- orthorhombic VTiO4 (space group #65), on the lattice of ZrTiO4: DFT (PBEsol) mean distance to the nearest neighbour 2.000 Å, mean distance from the V site to its 6 nearest neighbours 2.009 Å
- ordered NbS1.5Se0.5, 2D sheet: DFT (PBE) mean distance to the nearest neighbour 2.499 Å, height between the outermost atoms 3.289 Å, lattice constant a 3.377 Å, lattice constant b 5.851 Å, mean distance from the Nb site to its 6 nearest neighbours 2.516 Å
- LiLaSb2O7 (space group I-4m2), -4.5% biaxial strain in the (001) plane, other dimensions held: DFT (LDA) mean distance to the nearest neighbour 1.998 Å, shortest distance from La to its first shell of neighbours 2.545 Å, longest distance from La to its first shell of neighbours 2.616 Å
- orthorhombic ruthenium sesquisilicide (space group #60), +1.8% shear strain between [001] and [100]: DFT (PBEsol) mean distance to the nearest neighbour 2.345 Å, shortest distance from Si to its first shell of neighbours 2.312 Å, longest distance from Si to its first shell of neighbours 2.825 Å
- CdHgS2 (space group P-4m2), +4.5% shear strain between [110] and [001]: DFT (PBEsol) mean distance to the nearest neighbour 2.529 Å, shortest distance from Cd to its first shell of neighbours 2.524 Å, longest distance from Cd to its first shell of neighbours 2.533 Å
- tetragonal MgLaYO4 (space group #107), on the lattice of MgLaScO4: DFT (r2SCAN) mean distance to the nearest neighbour 2.045 Å, mean distance from the Y site to its first shell of neighbours 2.183 Å
- cubic cesium germanium tribromide (space group #221), on the lattice of CsSnBr3: DFT (PBE) mean distance to the nearest neighbour 3.200 Å, mean distance from the Ge site to its 6 nearest neighbours 2.955 Å
- GeS, sheet: DFT (PBE) mean distance to the nearest neighbour 2.424 Å, height between the outermost atoms 2.569 Å, lattice constant a 3.636 Å, lattice constant b 4.522 Å, mean distance from the Ge site to its 3 nearest neighbours 2.448 Å
- rhombohedral ordered Sn0.5Ge0.5Te (space group #166), +2% uniaxial strain along [11-20], other dimensions held: DFT (PBEsol) mean distance to the nearest neighbour 3.013 Å, shortest distance from Sn to its first shell of neighbours 3.126 Å, longest distance from Sn to its first shell of neighbours 3.156 Å
- monoclinic Mg2YPO6 (space group #9), on the lattice of Mg2YVO6: DFT (PBE) mean distance to the nearest neighbour 1.781 Å, mean distance from the P site to its 6 nearest neighbours 2.054 Å
- tetragonal barium aluminum tantalate (space group #123), +1.8% shear strain between [100] and [001]: DFT (r2SCAN) mean distance to the nearest neighbour 2.130 Å, shortest distance from Al to its first shell of neighbours 2.003 Å, longest distance from Al to its first shell of neighbours 2.032 Å
- Sc3In3GaN7 (space group R3m), +2.25% biaxial strain in the (0001) plane, other dimensions held: DFT (PBEsol) mean distance to the nearest neighbour 2.276 Å, shortest distance from Ga to its first shell of neighbours 2.218 Å, longest distance from Ga to its first shell of neighbours 2.222 Å